Q: What does r2SCAN+rVV10 give for C10H10BrClN2OS (space group #2)?
A: The average C Bader charge is 0.26 e, the average H Bader charge is 0.17 e, the average O Bader charge is -1.22 e, the average N Bader charge is -1.33 e, the average S Bader charge is -0.01 e and the average Br Bader charge is -0.09 e.

Q: What does r²SCAN give for LuB4 (space group #127)?
A: The average Lu Bader charge is 1.78 e and the average B Bader charge is -0.45 e.